Formula	Space group	Case	Theory	Calculated band-gap energy [eV]
Sn2GeSi3N8	Pm	+0.5% biaxial strain in the (001) plane	HSE06@PBE	3.36
VMoSe3Te	-	sheet	GGA-PBEsol	0.00